{"formula": "cubic diamond (C)", "case": "substitutional Mg impurity next to a substitutional B impurity, charge +1, spin 1, about C3v symmetry, nucleus: C with 4 C at 1.53 to 1.55 Å, 2.34 Å from the atom with the most spin, mean of 3 alike", "xc": "DFT-HSE06", "isotropic ¹³C hyperfine coupling constant [MHz]": 11.6, "b(¹³C) (where A∥ = a + 2b) [MHz]": 2.42, "∫(ρ↑ − ρ↓) dV over the atom's Voronoi cell [electrons]": 0.034, "s-orbital spin population in the atom's PAW sphere [electrons]": 0.004, "p contribution to the site's PAW-sphere spin magnetisation [electrons]": 0.023}
{"formula": "zinc-blende SiC", "case": "Si vacancy next to a B dopant on a Si site, 3C polytype, charge -1, spin 1, about Cs symmetry, nucleus: C with 3 Si at 1.84 Å, with the most spin", "xc": "PBEsol on HSE06 geometries", "remark": "the ground state is unsure; may be spin-contaminated", "isotropic ¹³C hyperfine coupling constant [MHz]": 45.5, "b(¹³C) (where A∥ = a + 2b) [MHz]": 23.7, "∫(ρ↑ − ρ↓) dV over the atom's Voronoi cell [electrons]": 0.556}